First-principles data

RbYGeSe3 (P21/m) by r2SCAN+rVV10 → atomic volume 30.5 Å3/atom
LaCoIn2Te (lanthanum cobalt indium telluride) (P4/mmm) by r2SCAN+rVV10 → number of electrons in occupied 5s states per In atom 1.3, barycentre of the filled part of the In 5s band referenced to the Fermi energy -5.00 eV, number of electrons in occupied 5p states per In atom 1.8, number of electrons in occupied 5s states per Te atom 1.7, barycentre of the filled part of the Te 5s band referenced to the Fermi energy -11.17 eV, number of electrons in occupied 5p states per Te atom 4.4